Calculated properties

crystal	method	remark	result
I41/amd TiO2(112) on P63mc GaN(11-20)	r2SCAN+rVV10	-	W_sep 2.08 J/m²; d_min (film–substrate) 1.85 angstrom; potential step due to the interface dipole 0.838 eV
face-centered cubic Au(111) on top of orthorhombic GeS(001), lattice match 4	r2SCAN+rVV10	this method failed a lab check: work of separation	W_sep 0.741 J/m²
YOF(0001)–NiAl(110) interface	r2SCAN+rVV10 with HSE06 band edges	-	n-type Schottky barrier height 2.54 eV
orthorhombic GeAsSe(001)/cubic Y₂O₃(110) heterostructure	r2SCAN+rVV10 with HSE06 band edges	-	hole barrier from the film into the substrate 0.435 eV; electron barrier from the substrate into the film -2.97 eV